Calculated properties

1. TaIr₂Cu in I4/mmm, -1.6% (001) biaxial strain: r2SCAN ε⊥ (normal to the (001) plane) 2.239 %
2. BeGaAlSe₄ in I4̄, +0.8% (001) biaxial strain: HSE06 ε⊥ (normal to the (001) plane) -0.736 %